First-principles data

At the HSE06 hybrid DFT level, Sc3ZnN (Pm-3m) shows a K_0 of 114 GPa.
At the SevenNet-0 (machine-learned potential) level, HfSc2Te4 (#65) shows a K_0 of 32 GPa.
At the r2SCAN meta-GGA level, AuPd2 (#71) shows a K_0 of 174 GPa.
According to MACE-MPA-0 (machine-learned potential), AgAlTe2 (#84) has a K_0 of 10 GPa.
According to PET-MAD-S 1.6 (machine-learned potential), BaCaF4 (#63) has a K_0 of 46 GPa.
At the MACE-MPA-0 (machine-learned potential) level, Br4K2NaTl (#65) shows a K_0 of 16 GPa.
At the PET-OMat-S (machine-learned potential) level, AlB4P4Sb (I-4) shows a K_0 of 122 GPa.
At the DFT (PBEsol) level, VTaNbC3 (P-3m1) shows a K_0 of 324 GPa.
At the DFT (PBEsol) level, Al2Cu2Pt (#8) shows a K_0 of 164 GPa.
At the PET-MAD-S 1.6 (machine-learned potential) level, BaCaCdP2 (#36) shows a K_0 of 47 GPa.
According to PET-MAD-S 1.6 (machine-learned potential), Al3GaTe4 (#221) has a K_0 of 60 GPa.
According to DFT (PBEsol), Cu2MgS2Se2Si (#42) has a K_0 of 75 GPa.
According to r2SCAN meta-GGA, Ni3AuIn8 (Pm-3m) has a K_0 of 86 GPa.
At the HSE06 hybrid DFT level, Ge2LaMgPt (#119) shows a K_0 of 100 GPa.
At the MACE-MPA-0 (machine-learned potential) level, Ba2CuGe6Pd (#38) shows a K_0 of 60 GPa.
At the DFT (PBEsol) level, LaN2OTa (#46) shows a K_0 of 209 GPa.
At the HISS level, CaO8SZr2 (#65) shows a K_0 of 221 GPa.
According to DFT (PBEsol), CaGaIn5 (#123) has a K_0 of 44 GPa.
According to PET-OMat-S (machine-learned potential), Ga2LaNiRh (#119) has a K_0 of 96 GPa.
At the PET-MAD-S 1.6 (machine-learned potential) level, Pd5Zn (#189) shows a K_0 of 164 GPa.
At the DFT (PBEsol) level, Cd2SnTi (#123) shows a K_0 of 90 GPa.
According to DFT (PBEsol), NaPt2Te3 (#166) has a K_0 of 29 GPa.
According to DFT (PBEsol), Ba6MgS8Zn (#155) has a K_0 of 45 GPa.
According to PET-OMat-S (machine-learned potential), InLa2N (#194) has a K_0 of 55 GPa.
At the DFT (PBEsol) level, Ca2Ag3Au3Ga4 (Imm2) shows a K_0 of 88 GPa.
According to MACE-MPA-0+D3(BJ) (machine-learned potential), AgAu3Cs6I2 (#107) has a K_0 of 13 GPa.
According to DFT-LDA, In2WO6 (P-31m) has a K_0 of 218 GPa.
At the HSE06 hybrid DFT level, AgAl3Ti2 (#166) shows a K_0 of 119 GPa.
At the DFT (PBEsol) level, Zn2Y (P6/mmm) shows a K_0 of 76 GPa.
At the SevenNet-0 (machine-learned potential) level, InKMo2O8 (#164) shows a K_0 of 27 GPa.
According to DFT (PBEsol), Cu2Pd5Pt (#139) has a K_0 of 206 GPa.
According to DFT (PBEsol), RbRhS2 (R3m) has a K_0 of 71 GPa.